Calculated properties

V15SiAl8C8 (P3m1)
functional: LAK
DOS within ~0.4 eV of E_F: 0.513 states/eV per atom

Fr2Se (Fm-3m)
functional: r²SCAN
volume per atom: 53.0 Å^3/atom

Na2ScCrSe4 (P2/m), Co-for-Cr substitution, substitution level 1/4
functional: HSE
remark: doubtful: the result may owe much to the strain of another method's geometry
calculated largest spacing between adjacent energy levels near the Fermi level: 0.741 eV
calculated energy of the lowest unoccupied state relative to the highest occupied state: 0.741 eV

LaScNi2Sn2 (C2/m), neutral Ni vacancy defect, 24-atom simulation cell
functional: r²SCAN
DOS within ~0.4 eV of E_F: 0.587 states/eV per atom

Bi2O2BrI (P4mm), sheet, 2 layers
functional: PBEsol+D3(BJ)
average electron effective mass: 0.22 m_0

CaMnIn4S8 (R3m), Ga-for-In substitution (4-fold site), substitution level 1/8
functional: DFT-LDA
remark: not the ground state; doubtful: it includes the strain energy of another functional's geometry
substitutional energy: 0.20 eV

silver tetracyanoborate (AgBC4N4) (P-43m)
functional: HSE
calculated largest spacing between adjacent energy levels near the Fermi level: 6.073 eV
calculated energy of the lowest unoccupied state relative to the highest occupied state: 6.073 eV

IGZO (InGaZnO4) (R3m), Ca-for-Zn substitution, substitution level 1/4
functional: DFT-LDA
calculated largest spacing between adjacent energy levels near the Fermi level: 1.415 eV
calculated energy of the lowest unoccupied state relative to the highest occupied state: 1.415 eV
lab value: undoped InGaZnO4 (R-3m): band gap = 3.5 eV (single crystal)

V5Pt4Ni (P4/mmm)
functional: r²SCAN
ΔE_f: -0.51 eV per atom

Nb3WMo4 (P4/mmm), vanadium-for-W substitution, substitution level 1/4
functional: r²SCAN+SOC
DOS within ~0.4 eV of E_F: 0.585 states/eV per atom

Hf4ZnInN2 (P-6m2), Ni-for-Zn substitution, substitution level 1/4
functional: HSE
substitutional energy: 0.43 eV

rubidium tin trichloride (RbSnCl3) (P2_1/m), (100)-oriented surface, film thickness 16.5 Å
functional: PBEsol+D3
calculated bandgap: 3.27 eV

RuCo2CuAl4 (I4/mmm), (100)-oriented surface, film thickness 5.9 Å
functional: GGA-PBEsol
DOS within ~0.2 eV of E_F: 0.674 states/eV per atom
spin polarization P close to the Fermi level: -5.60 %
maximum atom-resolved spin moment: 0.601 μB

Cu3Au2Sn (C2)
functional: r²SCAN
remark: doubtful: two programs disagree under PBEsol
extinction coefficient κ (λ = 589 nm): 3.865
index of refraction n for 193 nm light: 1.375

Fe2Pd6Au (Fmmm)
functional: GGA-PBEsol
remark: without LO-TO splitting
highest optical phonon frequency at Γ: 219 1/cm

Cd3Zn3Se5Te (Cm)
functional: HSE
ΔE_f: -0.76 eV per atom

Sr3PdP4 (Immm), Na-for-Sr substitution (8-fold site), substitution level 1/12
functional: r²SCAN
cell parameter a: 4.699 Å
cell parameter along the b axis: 5.496 Å
unit cell dimension c: 15.14 Å
average nearest-neighbor distance at the 8-coordinate dopant site: 3.163 Å
atomic volume change ΔΩ/Ω_0: -0.606 %

BaMnFeAs2 (I-4m2)
functional: PET-OMat-S (machine-learned potential)
remark: doubtful: it relaxed to a cell whose proportions differ from the given one's by over 8%; without LO-TO splitting
highest optical phonon frequency at Γ: 269 1/cm

Sc3Rh2Ag (P4/mmm)
functional: GGA-PBEsol
bulk modulus K: 121 GPa

Y6SiS5 (C2/m), Se-for-S substitution (site 2 of 3), doped with 20% selenium
functional: rev-vdW-DF2
DOS within ~0.4 eV of E_F: 0.379 states/eV per atom

Ba2O (P4/nmm)
functional: GGA-PBEsol
volume per atom: 39.4 Å^3/atom

Y2MnSnO6 (R3), Bi-for-Y substitution (site 2 of 2), substitution level 1/8
functional: SOGGA
total spin moment per cell: 20 μB
maximum atom-resolved spin moment: 4.402 μB

Cr2Ir (Fd-3m), neutral Cr vacancy defect, 24-atom simulation cell
functional: GGA-PBEsol
DOS within ~0.4 eV of E_F: 0.859 states/eV per atom

Sc3Ru3Ge2Si (P-62m)
functional: r²SCAN
volume per atom: 15.8 Å^3/atom